Calculated properties

| crystal | space group | method | conduction-band effective mass [m0] |
|---|---|---|---|
| SrPb5Te6 | C2/m | r2SCAN meta-GGA | 0.18 |
| RbScTe2 | P-3m1 | DFT-LDA | 0.60 |